With PET-OMAD-S (machine-learned potential), we obtain for a free-standing 2D crystal of MoSSe$_3$Te$_2$W$_2$ a mixing energy relative to isostructural W$_2$MoS$_3$Se$_3$ and W$_2$MoTe$_3$Se$_3$ sheets of -2.121 meV per atom.